Simulation summary

In2Ga5As7 (R3m) | HSEsol | electron band mass: 0.05 m₀
Sr5Se4Te (Immm) | AM05 | E_form: -1.95 eV atom⁻¹
Co2Zn2Ge (P-3m1), under uniaxial strain of -0.8% in the [11-20] direction | DFT-r2SCAN | minimum optical phonon frequency ω_min at the Γ point (imaginary modes negative): 116.7 cm⁻¹
CdInPS (R3m) | MACE-MPA-0 (machine-learned potential) | volume: 26.3 Å³/atom
In4Sn2TeS (I-4) | DFT-HSE06 | theoretical VBM–CBM gap: 0.17 eV
Sc4S (R-3m) | MACE-MPA-0 (machine-learned potential) | B_0: 58 GPa
MgAgSn (P63/mmc) | optB86b-vdW | theoretical VBM–CBM gap: 0.00 eV
Mg2GeSiP4 (I-4) | MACE-MPA-0 (machine-learned potential) | minimum optical phonon frequency ω_min at the Γ point (imaginary modes negative): 121.8 cm⁻¹
Fr2NbOF5 (I4mm), under uniaxial strain of -4.5% in the [100] direction | DFT-PBEsol (remark: without LO-TO splitting) | highest phonon wavenumber at q = 0 (without LO–TO splitting): 868 cm⁻¹
Mg2SSe (P-4m2), (100) in-plane biaxial strain of +1.5%, no out-of-plane cell relaxation | DFT-HSE06 | theoretical smallest valence-to-conduction band gap at the same k-point: 3.677 eV
Ga4Al3N7 (R3m) | DFT-PBEsol | volume: 8.9 Å³/atom
In2Al2P3Bi (Amm2) | PET-OMat-S (machine-learned potential) | volume: 26.3 Å³/atom